{"compound": "wurtzite GaN", "space_group": "P63mc", "system": "Ge on Ga's site next to Li on Ga's site, charge +1, spin 1, about C1 symmetry, nucleus: Ga with 4 N at 1.92 to 1.95 Å, 3.88 Å from the atom with the most spin", "method": "DD-PBE0 on HSE06 geometries", "remark": "the isotropic part lacks core polarization", "isotropic ⁶⁹Ga hyperfine coupling a [MHz]": -50.4, "axial ⁶⁹Ga hyperfine coupling b (A∥ = a + 2b) [MHz]": 0.88}
{"compound": "beta-Ga2O3", "system": "Fe at the Ga position complexed with Hf at the Ga position (Fe_Ga–Hf_Ga), charge +1, spin 5/2, on the Ga site with 6 O at a mean 2.00 Å and the Ga site with 6 O at a mean 2.00 Å, about C1 symmetry, nucleus: Ga with 4 O at 1.83 to 1.86 Å, 3.29 Å from the atom with the most spin", "method": "PBEsol on HSE06 geometries", "remark": "the isotropic part lacks core polarization", "isotropic ⁶⁹Ga hyperfine coupling a [MHz]": 9.52, "axial ⁶⁹Ga hyperfine coupling b (A∥ = a + 2b) [MHz]": 1.01}